{"formula": "ZrSiC2", "sg": "P3m1, No. 156", "xc": "r2SCAN", "average volume per atom [A^3/atom]": 13.4}
{"formula": "AgPd", "sg": "Pm-3m, No. 221", "xc": "LDA", "average volume per atom [A^3/atom]": 15.1}